Calculated properties

r2SCAN+rVV10 gives the (001) facet of PbBiTe₂I [P2₁/m, monoclinic] an ionisation energy of 5.7 eV.
r2SCAN, harmonic predicts that V₃Os₅CuGe [R3m, rhombohedral] (element: Ge) has a square root of the one-axis MSD of germanium atoms at 298 K calculated with the r²SCAN functional of 0.061 angstrom.
r²SCAN predicts that the (012) facet of ordered Na₂AlTa₀.₆₂₅Nb₀.₃₇₅O₅ [P1, triclinic] has a surface energy σ of 1.2 J/m^2.
Eliashberg theory (on r2SCAN's linear response, with PBEsol's spin-orbit correction) predicts that Hf₂TiN₃ [I4/mmm, tetragonal] (spin-orbit: if heavy) has a ξ_clean (r²SCAN, incl. spin-orbit coupling correction, if any) of 35 nm, a r2SCAN pairing gap variation over the Fermi surface, with spin-orbit correction if any of 107 % and an electron–phonon coupling constant times mean square phonon energy (r2SCAN, including any spin–orbit correction) of 919 meV².